* FeInPd6 [P4/mmm, No. 123]: r2SCAN reflectance at 450 nm 64 %, reflectance at 550 nm 66 %, reflectance at 633 nm 66 %, reflectance at 650 nm 66 %
* Ca4Pt3Au [Pmm2]: r2SCAN g(EF) 0.27 per eV per atom